Computed values

Compound; Space group; Case; Functional; Remark; Mean electron mass [electron masses]
SbTeCl; P3m1; freestanding sheet, 2 layers; r2SCAN+D3(BJ); -; 0.17
SnAu2F8; P-1; -; HSE06+D3(BJ); doubtful; 3.69
Cu2Al2STe3; C2; -; HSE06; -; 0.21
HfMo2O8; P-3m1; sheet, 1 layer; rev-vdW-DF2; -; 0.72
SrRhO6I; P312; -; HISS+SOC; -; 0.79
Sr4Bi2O; I4/mmm; -; r2SCAN; -; 0.23
Mg4Ac4Ge4I3Br; Pm; -; rev-vdW-DF2; doubtful; 0.52
CdMgHg2S3Se; Pm; -; MS2; -; 0.08
Cd5HgS3Se3; Cm; -; LDA; -; 0.05
CsHgBrCl2; P21/m; -; PBEsol; -; 0.52
Na2PtS2; Immm; -; HSE06; doubtful; 0.41
HfZr2S3Se3; R3; freestanding sheet, 3 layers; HISS+SOC; -; 0.45
Sc2Bi2Sb2Te9; Cm; sheet, 2 layers; HSE03; -; 0.61
La2PdO2; I4/mmm; -; PBEsol; doubtful; 0.62
Cs3RbAu2P2; Pm; -; PBEsol; -; 0.38
HfPt2S6; R-3; freestanding sheet, 1 layer; HSE06+D3; -; 0.92